First-principles data

Q: What does DFT (r2SCAN) give for monoclinic IrSr3LiO6 (space group C2/c)?
A: The 1D u_rms(Li) at 298 K is 0.143 Å, the 1D u_rms(Sr) at 298 K is 0.077 Å, the 1D u_rms(Ir) at 298 K is 0.058 Å and the 1D u_rms(O) at 298 K is 0.088 Å.

Task: estimate the r2SCAN+rVV10 result for rhombohedral MgBi2Te4 (space group R-3m).
Answer: 1D u_rms(Bi) at 298 K 0.117 Å, 1D u_rms(Mg) at 298 K 0.126 Å and 1D u_rms(Te) at 298 K 0.109 Å

Task: estimate the r2SCAN+rVV10 result for 2H-tungsten disulphide (space group P63/mmc).
Answer: 1D u_rms(W) at 298 K 0.065 Å and 1D u_rms(S) at 298 K 0.075 Å

Task: estimate the DFT (r2SCAN) result for cubic Ir3Mg3Si8 (space group F-43m).
Answer: 1D u_rms(Mg) at 298 K 0.100 Å, 1D u_rms(Ir) at 298 K 0.057 Å and 1D u_rms(Si) at 298 K 0.075 Å

Q: What does DFT (r2SCAN) give for trigonal SnMgTeO6 (space group P-31c)?
A: The 1D u_rms(Mg) at 298 K is 0.083 Å, the 1D u_rms(Sn) at 298 K is 0.065 Å, the 1D u_rms(Te) at 298 K is 0.056 Å and the 1D u_rms(O) at 298 K is 0.075 Å.

Task: estimate the r2SCAN+rVV10 result for tetragonal AgLaSb2 (space group P4/nmm).
Answer: 1D u_rms(La) at 298 K 0.083 Å, 1D u_rms(Ag) at 298 K 0.114 Å and 1D u_rms(Sb) at 298 K 0.093 Å

Task: estimate the r2SCAN+U result for tetragonal V4MgO9 (space group P4/n).
Answer: 1D u_rms(Mg) at 298 K 0.108 Å, 1D u_rms(V) at 298 K 0.071 Å and 1D u_rms(O) at 298 K 0.097 Å

Q: What does DFT (r2SCAN) give for orthorhombic Be2RbPH2 (space group Cmcm)?
A: The 1D u_rms(Rb) at 298 K is 0.147 Å, the 1D u_rms(Be) at 298 K is 0.118 Å, the 1D u_rms(P) at 298 K is 0.114 Å and the 1D u_rms(H) at 298 K is 0.171 Å.

Task: estimate the DFT (r2SCAN) result for tetragonal Ni2LaP2 (space group I4/mmm).
Answer: 1D u_rms(La) at 298 K 0.077 Å, 1D u_rms(Ni) at 298 K 0.095 Å and 1D u_rms(P) at 298 K 0.088 Å

Q: What does r2SCAN+rVV10 give for rhombohedral InYTeSe (space group R3m)?
A: The 1D u_rms(Y) at 298 K is 0.112 Å, the 1D u_rms(In) at 298 K is 0.175 Å, the 1D u_rms(Te) at 298 K is 0.115 Å and the 1D u_rms(Se) at 298 K is 0.112 Å.

Q: What does r2SCAN+rVV10 give for orthorhombic ZnYCsTe3 (space group Cmcm)?
A: The 1D u_rms(Cs) at 298 K is 0.159 Å, the 1D u_rms(Y) at 298 K is 0.115 Å, the 1D u_rms(Zn) at 298 K is 0.133 Å and the 1D u_rms(Te) at 298 K is 0.116 Å.

Q: What does DFT (r2SCAN) give for tetragonal Mn2ThGe2 (space group I4/mmm)?
A: The 1D u_rms(Th) at 298 K is 0.070 Å, the 1D u_rms(Mn) at 298 K is 0.080 Å and the 1D u_rms(Ge) at 298 K is 0.076 Å.

Q: What does DFT (r2SCAN) give for orthorhombic AlCa3P3 (space group Pnma)?
A: The 1D u_rms(Ca) at 298 K is 0.098 Å, the 1D u_rms(Al) at 298 K is 0.086 Å and the 1D u_rms(P) at 298 K is 0.089 Å.

Q: What does DFT (r2SCAN) give for monoclinic RaN2 (space group C2/c)?
A: The 1D u_rms(Ra) at 298 K is 0.098 Å and the 1D u_rms(N) at 298 K is 0.111 Å.

Task: estimate the r2SCAN+rVV10 result for chalcopyrite lithium gallium telluride.
Answer: 1D u_rms(Li) at 298 K 0.168 Å, 1D u_rms(Ga) at 298 K 0.127 Å and 1D u_rms(Te) at 298 K 0.129 Å

Q: What does r2SCAN+rVV10 give for C9H14AgN5S3 (space group P63/m)?
A: The 1D u_rms(Ag) at 298 K is 0.199 Å, the 1D u_rms(C) at 298 K is 0.142 Å, the 1D u_rms(N) at 298 K is 0.155 Å, the 1D u_rms(H) at 298 K is 0.208 Å and the 1D u_rms(S) at 298 K is 0.166 Å.

Q: What does r2SCAN+rVV10 give for rhombohedral PaSc3Tl3S8 (space group R-3m)?
A: The 1D u_rms(Tl) at 298 K is 0.159 Å, the 1D u_rms(Sc) at 298 K is 0.096 Å, the 1D u_rms(Pa) at 298 K is 0.094 Å and the 1D u_rms(S) at 298 K is 0.099 Å.

Q: What does r2SCAN+U give for rutile molybdenum dioxide (space group P42/mnm)?
A: The 1D u_rms(Mo) at 298 K is 0.051 Å and the 1D u_rms(O) at 298 K is 0.069 Å.

Task: estimate the DFT (r2SCAN) result for rhombohedral Ru3Hf2Sb2 (space group R3m).
Answer: 1D u_rms(Hf) at 298 K 0.059 Å, 1D u_rms(Ru) at 298 K 0.057 Å and 1D u_rms(Sb) at 298 K 0.060 Å

Task: estimate the DFT (r2SCAN) result for Li6Gd(BO3)3 (space group P21/c).
Answer: 1D u_rms(Li) at 298 K 0.120 Å, 1D u_rms(Gd) at 298 K 0.070 Å, 1D u_rms(B) at 298 K 0.081 Å and 1D u_rms(O) at 298 K 0.097 Å

Task: estimate the DFT (r2SCAN) result for tetragonal PtRb3H5 (space group P4/mbm).
Answer: 1D u_rms(Rb) at 298 K 0.195 Å, 1D u_rms(Pt) at 298 K 0.144 Å and 1D u_rms(H) at 298 K 0.244 Å

Task: estimate the r2SCAN+U result for kukharenkoite-(Ce) (Ba2CeC3O9F).
Answer: 1D u_rms(Ba) at 298 K 0.090 Å, 1D u_rms(Ce) at 298 K 0.078 Å, 1D u_rms(C) at 298 K 0.087 Å, 1D u_rms(O) at 298 K 0.110 Å and 1D u_rms(F) at 298 K 0.115 Å

Task: estimate the DFT (r2SCAN) result for cubic FeSe2 (iron diselenide) (space group Pa-3).
Answer: 1D u_rms(Fe) at 298 K 0.056 Å and 1D u_rms(Se) at 298 K 0.058 Å

Q: What does r2SCAN+U give for orthorhombic PtNiZnO4 (space group Imma)?
A: The 1D u_rms(Zn) at 298 K is 0.076 Å, the 1D u_rms(Ni) at 298 K is 0.066 Å, the 1D u_rms(Pt) at 298 K is 0.052 Å and the 1D u_rms(O) at 298 K is 0.070 Å.

Q: What does r2SCAN+U give for cotunnite-type MnF2 (space group Pnma)?
A: The 1D u_rms(Mn) at 298 K is 0.093 Å and the 1D u_rms(F) at 298 K is 0.109 Å.

Task: estimate the DFT (r2SCAN) result for orthorhombic In2PdSr (space group Cmcm).
Answer: 1D u_rms(Sr) at 298 K 0.110 Å, 1D u_rms(Pd) at 298 K 0.102 Å and 1D u_rms(In) at 298 K 0.105 Å

Task: estimate the DFT (r2SCAN) result for LiNbO3-type ZnSnO3 (space group R3c).
Answer: 1D u_rms(Zn) at 298 K 0.082 Å, 1D u_rms(Sn) at 298 K 0.056 Å and 1D u_rms(O) at 298 K 0.076 Å

Task: estimate the DFT (r2SCAN) result for trigonal Ga2EuSi2O8 (space group P-3).
Answer: 1D u_rms(Eu) at 298 K 0.097 Å, 1D u_rms(Ga) at 298 K 0.077 Å, 1D u_rms(Si) at 298 K 0.075 Å and 1D u_rms(O) at 298 K 0.104 Å

Task: estimate the DFT (r2SCAN) result for hexagonal Be3SrO4 (space group P-62c).
Answer: 1D u_rms(Sr) at 298 K 0.075 Å, 1D u_rms(Be) at 298 K 0.070 Å and 1D u_rms(O) at 298 K 0.078 Å

Task: estimate the DFT (r2SCAN) result for cubic Sn4Zn3BaO12 (space group Im-3).
Answer: 1D u_rms(Ba) at 298 K 0.062 Å, 1D u_rms(Zn) at 298 K 0.103 Å, 1D u_rms(Sn) at 298 K 0.055 Å and 1D u_rms(O) at 298 K 0.078 Å

Task: estimate the r2SCAN+rVV10 result for tetragonal SnMgCu2Te4 (space group I-42m).
Answer: 1D u_rms(Cu) at 298 K 0.142 Å, 1D u_rms(Mg) at 298 K 0.133 Å, 1D u_rms(Sn) at 298 K 0.113 Å and 1D u_rms(Te) at 298 K 0.116 Å

Task: estimate the DFT (r2SCAN) result for normal spinel magnesium orthotitanate (space group Fd-3m).
Answer: 1D u_rms(Mg) at 298 K 0.068 Å, 1D u_rms(Ti) at 298 K 0.057 Å and 1D u_rms(O) at 298 K 0.070 Å